| Formula | System | Theory | Remark | Result |
|---|---|---|---|---|
| aqueous reaction HF + H16OSi10 (SMILES O[Si]12[SiH2][SiH]3[SiH2][SiH]([SiH2][SiH]([SiH2]3)[SiH2]1)[SiH2]2) → H17FOSi10 (SMILES O[Si]1(F)[SiH2][SiH]2[SiH2][SiH]([SiH3])[SiH2][SiH]([SiH2]2)[SiH2]1) | un-ionized molecules at 1 M in pure water, without explicit solvation | LC-ωPBE-D3(BJ)/SMD//B3LYP-D4 | checked against only a few measurements; the continuum hydrates HF too weakly | ΔG_rxn at 25 °C -76.0 kJ/mol |
| aqueous reaction H3PO4 + Ge(OH)3(NHGe(OH)3) → P(O)(OH)2(OGe(OH)3) + Ge(OH)3(NH2) | un-ionized molecules at 1 M in pure water, without explicit solvation | r²SCAN-D4/SMD//B3LYP-D4 | checked against only a few measurements | ΔG_rxn at 25 °C -17.9 kJ/mol |
| aqueous reaction HF + H4F2O3Si3 (SMILES F[Si]1(F)O[SiH2]O[SiH2]O1) → SiF3(OSiH2OSiH2OH) | un-ionized molecules at 1 M in pure water, without explicit solvation | ωB97M-V/C-PCM//B3LYP-D4 | checked against only a few measurements | ΔG_rxn at 25 °C -7.5 kJ/mol |
| aqueous-phase reaction between NH₂OH and SiH(SiH₃)₃ forming Si(ONH₂)(SiH₃)₃ and H₂ | un-ionized molecules at 1 M in pure water, without explicit solvation | ωB97M-V/SMD//B3LYP-D4 | checked against only a few measurements | ΔG_rxn at 25 °C -30.7 kJ/mol; ΔrE (electronic) -26.3 kJ/mol |
| aqueous-phase reaction between CH₃C(O)OOH and GeH(GeH₃)(SiH₃)₂ forming CH₃COOH and GeH(SiH₃)₂(OGeH₃) | un-ionized molecules at 1 M in pure water, without explicit solvation | ωB97M-V/SMD//B3LYP-D4 | checked against only a few measurements | ΔG_rxn at 25 °C -333.1 kJ/mol; ΔrE (electronic) -337.1 kJ/mol |
| aqueous reaction CH3C(O)OOH + H14Si9 (SMILES [SiH2]1[SiH]2[SiH2][SiH]3[SiH2][SiH]1[SiH2][SiH]3[SiH2]2) → CH3COOH + H14OSi9 (SMILES O1[SiH2][SiH]2[SiH2][SiH]3[SiH2][SiH]1[SiH]([SiH2]2)[SiH2]3) | un-ionized molecules at 1 M in pure water, without explicit solvation | ωB97M-V/C-PCM//B3LYP-D4 | checked against only a few measurements | ΔG_rxn at 25 °C -475.2 kJ/mol |
| aqueous-phase reaction between HF and Ge(OH)₄ forming H₂O and GeF(OH)₃ | un-ionized molecules at 1 M in pure water, without explicit solvation | ωB97M-V/SMD//B3LYP-D4 | checked against only a few measurements; the continuum hydrates HF too weakly | ΔG_rxn at 25 °C -21.9 kJ/mol; ΔrE (electronic) -28.1 kJ/mol |
| aqueous reaction HF + [Si(OH)3(OAl(OH)3)]⁻ → SiF(OH)3 + [Al(OH)4]⁻ | un-ionized molecules at 1 M in pure water, without explicit solvation | ωB97M-V/C-PCM//B3LYP-D4 | checked against only a few measurements; continuum solvation is poor at so high a charge | ΔG_rxn at 25 °C -0.2 kJ/mol |
| aqueous-phase reaction between CH₃C(O)OOH and GeH(OH)(GeH₃)₂ forming CH₃COOH and Ge(OH)₂(GeH₃)₂ | un-ionized molecules at 1 M in pure water, without explicit solvation | DLPNO-CCSD(T)/CBS//B3LYP-D4 plus ωB97M-V/SMD solvation | checked against only a few measurements | ΔG_rxn at 25 °C -386.0 kJ/mol |
| conversion of H₂O + Si(OH)₃(N(SiH₃)₂) to Si(OH)₄ + SiH₃(NHSiH₃) in water | un-ionized molecules at 1 M in pure water, without explicit solvation | DLPNO-CCSD(T)/CBS//B3LYP-D4 plus ωB97M-V/SMD solvation | checked against only a few measurements | ΔG_rxn at 25 °C -39.4 kJ/mol |
| [SiH₂(BH₃)(SiH₂OH)]⁻ + CH₃C(O)OOH → [SiH₂(BH₃)(OSiH₂OH)]⁻ + CH₃COOH (in water) | un-ionized molecules at 1 M in pure water, without explicit solvation | r²SCAN-D4/SMD//B3LYP-D4 | checked against only a few measurements | ΔG_rxn at 25 °C -515.4 kJ/mol |
| the aqueous reaction HCl + Ti(OH)3(NH2) → NH3 + TiCl(OH)3 | undissociated molecules at 1 mol/L in pure water, no explicit solvent | LC-ωPBE-D3(BJ)/SMD//B3LYP-D4 | checked against only a few measurements | ΔG_rxn at 25 °C -41.7 kJ/mol |